Computed values

Calculations on cubic rubidium strontium plutonium oxide Rb2SrPuO6 (Fm-3m) with DFT-r2SCAN yield a nearest neighbours (Pu–O) of 1.96 Å, a nearest neighbours (Sr–O) of 2.47 Å and a nearest neighbours (Rb–O) of 3.14 Å.